DFT results

- the second transition state in the aqueous oxidation of the Si-Sn bond of SiH2(OH)-SnH3 (a cluster model of SiGeSn) by HO2⁻, 3 further explicit waters, etchant at 1 mol/L, multistep oxidation; at this point: Sn-O forms, Si-Sn breaks, O-O breaks and H transfer: B3LYP-D4/C-PCM internuclear distance of the scissile Si–Sn bond to the leaving group 2.755 angstrom, imaginary frequency (absolute value) 307 cm-1